DFT results

| Crystal | Space group | Case | Functional | Remark | Result |
|---|---|---|---|---|---|
| Lu6WBi2(10-10) surface | P-62m, hexagonal | - | DFT (r2SCAN) | - | surface energy σ 0.87 J/m^2 |
| Li15Ge4 | I-43d | (211) surface | DFT (r2SCAN) | - | surface energy σ 0.72 J/m^2 |
| Zr3GeO8 | I-42m | (001) surface, sites: 1 | the study of adsorption in the RPA (on RPBE's orbitals and r²SCAN's structures) | - | H2O adsorption energy E_ads calculated within the random-phase approximation (RPA) -1.16 eV |
| β-GdH2 | - | hydrogen self-interstitial | DFT (r2SCAN) | - | binding energy of an extra hydrogen atom to the host lattice 0.39 eV; effective volume of one added hydrogen atom 1.8 Å3; change in total magnetic moment of the cell on adding one H atom 0.00 μ_B |
| Sr2CdAs2 | Cmc2_1, orthorhombic | - | HSE06+D3 | - | calculated energy gap 1.40 eV |
| Ag7Cd5Si4S16 | P1, triclinic | no spin | r²SCANh | - | calculated energy gap 0.00 eV |
| Cs12PbHg11Sb12Se36 | Cm, monoclinic | - | HSEsol | - | calculated energy gap 1.67 eV |
| Bi2MgO6(110) surface | P4_2/mnm, tetragonal | - | HSE06, as a correction to r²SCAN+U+rVV10 | about 1.5 eV less on a face of like energy; a learned potential puts a cut that couldn't be used 0.08 J/m² lower | ionization energy I from DFT-HSE06 8.91 eV; electron affinity χ of the lowest-energy surface calculated with HSE06 7.82 eV |